When Ir-193 Mossbauer data on MgIrPdSn in F-43m is calculated with r2SCAN, the isomer shift at Ir nuclei with respect to a metallic Ir absorber is -0.39 mm/s and the Ir quadrupole splitting is 0.00 mm/s.

We ran HSE06 on NaNiMnSe3 in P2_1/m and found that its calculated bandgap energy is 0.00 eV.